First-principles data

Within mBJ, rutile-type vanadium(II) fluoride (+1% (001) biaxial strain) is found to have a mean electron effective mass of 1.75 m_e. the tin cadmium oxide SnCdO2 (space group Cm) was studied in rev-vdW-DF2, where its mean electron effective mass equals 1.19 m_e. Within GGA-PBEsol, GaAl2P2As (space group Cm) (remark: doubtful) is found to have a mean electron effective mass of 0.33 m_e. Within PBE+D3, Si3CO8 (space group C2) (+0.75% (001) biaxial strain) is found to have a mean electron effective mass of 0.67 m_e. Within SCAN, the bismuth scandium aluminum oxide Bi2ScAlO6 (space group P4/mmm) is found to have a mean electron effective mass of 0.17 m_e. Within LDA, the gallium aluminum nitride Ga5AlN6 (space group R3) is found to have a mean electron effective mass of 0.20 m_e. Within optB88-vdW, Tl2As2HfS6 (space group P-3) is found to have a mean electron effective mass of 1.01 m_e. Within GGA-PBEsol, BiSbTe3 (space group Cc) (remark: doubtful: the gap is so narrow that the bands may be inverted) is found to have a mean electron effective mass of 0.31 m_e. Within LDA, ordered MgScAl0.5Ga0.5O4 (space group Pm) (+1.6% [100] uniaxial strain) (remark: doubtful: the differences between the cells may be largely numerical noise or rounding) is found to have a mean electron effective mass of 0.46 m_e. Experiment gives In2CdS4 (Fd-3m) an electron mass of 0.18 m_e. cadmoindite (In2CdS4) was studied in LDA, where its mean electron effective mass equals 0.11 m_e. ScNbO4 (space group P-4m2) (at 8 GPa) was studied in rev-vdW-DF2 (remark: doubtful), where its mean electron effective mass equals 0.61 m_e. Within GGA-PBEsol, the indium aluminum oxide InAlO3 (space group R3m) (-3% (11-20) biaxial strain) is found to have a mean electron effective mass of 0.27 m_e. A two-dimensional structure of bismuth sulfide (isotropic in-plane strain of -2%) was studied in WC, where its mean electron effective mass equals 0.15 m_e. Within r²SCAN, marcasite iron disulfide (space group Pnnm) (+1.5% (001) biaxial strain) is found to have a mean electron effective mass of 1.58 m_e. the barium zirconium lead oxide Ba2ZrPbO6 (space group P4/mmm) (+1% biaxial (110) strain at constant perpendicular cell length) was studied in vdW-DF-C09, where its mean electron effective mass equals 0.27 m_e. Within r²SCAN, Cd2SSe (space group R3m) is found to have a mean electron effective mass of 0.12 m_e. ordered ScIn0.5Ga0.5O3 (space group R3) was studied in GGA-PBE, where its mean electron effective mass equals 0.48 m_e. BaSrMg4P4 (space group P-3m1) was studied in revPBE, where its mean electron effective mass equals 0.52 m_e. Within r²SCAN+D3(BJ), GaAl3P3As (space group R3m) (-1.2% uniaxial strain along [0001]) is found to have a mean electron effective mass of 0.34 m_e. alpha-bismuth ferrite (at a pressure of 20 GPa) was studied in GGA-PBE, where its mean electron effective mass equals 1.39 m_e. the lead cadmium chloride Pb2CdCl6 (space group I4/mmm) was studied in GGA-PBE, where its mean electron effective mass equals 0.36 m_e. Within mBJ, ordered Cd0.625Hg0.125Zn0.25Se (space group P3m1) is found to have a mean electron effective mass of 0.17 m_e. ordered AlAs0.75P0.25 (space group P-43m) was studied in GGA-PBE, where its mean electron effective mass equals 0.31 m_e. Within GGA-PBEsol, the calcium hafnium tin oxide Ca2HfSnO6 (space group Pmm2) is found to have a mean electron effective mass of 0.37 m_e.